When Ni3CuAl2 (P4/mmm, no. 123) is calculated with HSE06, the volume per atom is 11.5 Å³ per atom.
When LaSb2O4I (P4/mmm) is calculated with PBEsol, the volume per atom is 17.9 Å³ per atom.
When KAgC2 (P42/mmc, no. 131) is calculated with r2SCAN, the wavenumber of the lowest-lying optical phonon at the Brillouin zone centre (negative if imaginary) is 31.31 cm-1.
We ran rVV10 on ZrSn2Se6 (R-3, no. 148) and found that its density is 5.486 g/cm3, its mean NN distance is 2.759 Å, its cell parameter a is 6.815 Å, its c-axis length is 18.12 Å and its average nearest-neighbor distance at the 6-coordinate Zr site is 2.751 Å.
When Cd6SeS3Te2 (C2, no. 5) (+3.6% [100]/[010] shear strain) is calculated with Stillinger-Weber (force field), the strain energy is 3.933 meV per atom and the shear component of the stress tensor is 1.245 GPa.
When In4Se5S (Cm, no. 8) (uniaxially strained by -1.2% along [010]) is calculated with optB88-vdW, the computed Eg^dir is 0.729 eV.
We ran HSE12 on WSe3 (Pbcm) and found that its directionally averaged hole effective mass (harmonic mean) is 0.844 m₀.
We ran PBEsol on Al2PSb (P3m1, no. 156) (uniaxially strained by +1.5% along [11-20]) (remark: doubtful: the gap is so narrow that the bands may be crossed or inverted) and found that its computed band-gap energy is 0.12 eV.
We ran PBEsol+DMFT on Y3PdCd2 (P4/mmm) and found that its maximum long-time d-shell magnetic moment in the paramagnetic phase is 0.011 μB, its maximum equal-time d-shell moment is 0.746 μB and its QP mass enhancement is 1.002.
We ran r²SCAN+SOC on NiAs-type niobium monosulfide (uniaxially strained by +1% along [1-100]) and found that its density of states within about 0.2 eV of the Fermi energy is 0.646 states/eV per atom, its Fermi-surface average of vF is 5.342 10⁵ m/s, its strain energy is 0.720 meV per atom and its σ_uniaxial (tensile > 0) is 1.692 GPa.
We ran LDA (VWN) on TiPdGe (P-62m, no. 189) and found that its computed band-gap energy is 0.00 eV.
We ran r²SCAN+D3(BJ) on vanadium diselenide (R3m, no. 160) (P = 4 GPa) and found that its wavenumber of the lowest-lying optical phonon at the Brillouin zone centre (negative if imaginary) is 139.1 cm-1.
We ran PBEsol on B3As2N (Cmc21, no. 36) and found that its mean electronic dielectric constant ε∞ is 9.409, its average lattice thermal conductivity at 300 K is 107.5 W/m·K, its average lattice thermal conductivity of the isotopically pure crystal at 300 K is 108.7 W/m·K and its orientationally averaged refractive index in the long-wavelength limit is 3.067.
When SnSiC (P-3m1, no. 164) (uniaxially strained by +1.5% along [1-100]) is calculated with HSE06, the strain energy is 2.523 meV per atom and the σ_uniaxial (tensile > 0) is 3.022 GPa.
When SrPdCu2 (R-3m) is calculated with MACE-MPA-0 (machine-learned potential), the volume per atom is 21.3 Å³ per atom.
We ran PET-OMat-S (machine-learned potential) on Ta2V3Re (R-3m, no. 166) and found that its elastic stiffness coefficient c44 is 98.39 GPa, its Poisson's ratio from the Hill-averaged bulk and shear moduli is 0.318, its vL (polycrystal) is 5.263 km s⁻¹, its S-wave velocity of the polycrystalline material is 2.720 km s⁻¹ and its Debye temperature (elastic) is 363.9 K.